Simulation summary

Calculations on phosphorus substituting for oxygen in a sheet of NaOH (caustic soda) (25% P doping) with HSE (remark: doubtful) yield a work function Φ of 4.59 eV.